Calculated properties

r2SCAN predicts that monoclinic Li2CO3 (partner: Li(110)) has a W_adh with Li(110) (DFT, r²SCAN) of 0.20 J/m², a r2SCAN wetting ratio with Li(110) of 0.19 and a γ_int with Li(110) (r2SCAN) of 0.57 J/m².